Calculated properties

o-HfO$_{2}$ [Pca2$_{1}$, #29], complex formed by a vacant oxygen site and a titanium substitutional on hafnium, charge -2, spin 1, on the O site with 4 Hf at a mean 2.18 Å, about C1 symmetry, nucleus: O with 3 Hf at 2.02 to 2.15 Å, 3.5 Å from the atom with the most spin
functional: r2SCAN on HSE06 geometries
remark: the electron may be partly the host's own
oxygen-17 quadrupole coupling constant (QCC): 1.54 MHz
Voronoi spin population of the atom: 0.024 electrons